Simulation summary

the reaction Ti(CH2)(CH3)Cp2* → Ti(CH3)Cp2* + CH2* on Si/Ti-terminated Ti5Si3(0001); RPBE//rev-vdW-DF2 (remark: this method puts whole depositions too far uphill; a bond is so stretched that an adsorbate may be little more than its pieces; the program warned about an electronic state; an adsorbate's ring lies on the surface, and has nearly left its metal); reaction energy (each species adsorbed separately): -1.60 eV